Simulation summary

cobalt disilicide (CoSi$_2$) [Fm-3m], cleavage along a (111) plane doped with N at Si sites, fluorite-type structure, 2.05 N per nm² or 1 per 4 primitive cells of the plane, neutral cell, cut between atomic planes 1.53 Å apart, with Si outermost on both sides by PBEsol on rescaled r²SCAN geometries (remark: not checked against measurements; may be of another magnetic state) -> change in relaxed ideal work of fracture per N atom (energy at the new surface minus that in the bulk, negative if embrittling) -1.73 eV, relative change in relaxed work of separation with respect to the pure crystal -16.5 %, relaxed W$_{sep}$ (total for the two surfaces) 2.86 J/m2